Computed values

r²SCAN predicts that intermetallic La2Pd4CuZn3 (P-4m2, No. 115) has a reflectivity at 450 nm of 48 %, a reflectivity at 550 nm of 52 %, a reflectivity at 633 nm of 57 % and a reflectivity at 650 nm of 59 %.

r²SCAN gives magnesium nickel rhodium antimonide (MgNiRhSb) (F-43m, No. 216) a reflectivity at 450 nm of 51 %, a reflectivity at 550 nm of 42 %, a reflectivity at 633 nm of 38 % and a reflectivity at 650 nm of 38 %.

r²SCAN+rVV10 predicts that barium cadmium antimonide (BaCdSb2) (I4/mmm, No. 139) has a reflectivity at 450 nm of 43 %, a reflectivity at 550 nm of 33 %, a reflectivity at 633 nm of 28 % and a reflectivity at 650 nm of 27 %.

r²SCAN gives strontium ruthenium boride (SrRu2B2) (I4/mmm, No. 139) a reflectivity at 450 nm of 34 %, a reflectivity at 550 nm of 37 %, a reflectivity at 633 nm of 35 % and a reflectivity at 650 nm of 35 %.

r²SCAN gives lanthanum platinum zinc silicide (La3Pt2Zn2Si4) (Immm, No. 71) a reflectivity at 450 nm of 48 %, a reflectivity at 550 nm of 49 %, a reflectivity at 633 nm of 45 % and a reflectivity at 650 nm of 44 %.

r²SCAN gives intermetallic Ti2AuZn (Pmmm, No. 47) a reflectivity at 450 nm of 52 %, a reflectivity at 550 nm of 50 %, a reflectivity at 633 nm of 49 % and a reflectivity at 650 nm of 50 %.

r²SCAN predicts that Pr4C2Cl5 (Immm, No. 71) has a reflectivity at 450 nm of 34 %, a reflectivity at 550 nm of 29 %, a reflectivity at 633 nm of 30 % and a reflectivity at 650 nm of 29 %.

r²SCAN gives SrY4In5 (P4/mmm) a reflectivity at 450 nm of 62 %, a reflectivity at 550 nm of 59 %, a reflectivity at 633 nm of 60 % and a reflectivity at 650 nm of 61 %.

r²SCAN predicts that intermetallic Sc5Rh4Ir (P4/mmm, No. 123) has a reflectivity at 450 nm of 30 %, a reflectivity at 550 nm of 47 %, a reflectivity at 633 nm of 62 % and a reflectivity at 650 nm of 63 %.

r²SCAN predicts that rhodium tin silicide (Rh5SnSi) (P4/mmm, No. 123) has a reflectivity at 450 nm of 59 %, a reflectivity at 550 nm of 56 %, a reflectivity at 633 nm of 62 % and a reflectivity at 650 nm of 62 %.

r²SCAN+rVV10 gives copper tantalum sulfide (CuTa2S4) (P3m1, No. 156) a reflectivity at 450 nm of 33 %, a reflectivity at 550 nm of 34 %, a reflectivity at 633 nm of 33 % and a reflectivity at 650 nm of 32 %.

r²SCAN gives magnesium nickel germanide (Mg3Ni2Ge3) (Cmcm, No. 63) a reflectivity at 450 nm of 47 %, a reflectivity at 550 nm of 49 %, a reflectivity at 633 nm of 57 % and a reflectivity at 650 nm of 57 %.